DFT results

| crystal | system | functional | minimum hydrogen–phosphorus separation r_min [Å] | minimum hydrogen–indium separation r_min [Å] | d(H–In) for the 2nd–4th nearest In atoms [Å] |
|---|---|---|---|---|---|
| indium phosphide | Hᵢ, in the q = +1 charge state | HSE06 hybrid DFT | 1.41 | 2.16 | 3.19 |